Calculated properties

According to r2SCAN, CuLiS in P4̄2m has an enthalpy of formation of -0.83 eV/atom. According to r2SCAN+rVV10, CsCu2I2Br in Cmcm has a D_calc of 4.92 g cm⁻³, an energy relative to competing phases of 38 meV/atom and a cohesion energy of 3.02 eV/atom.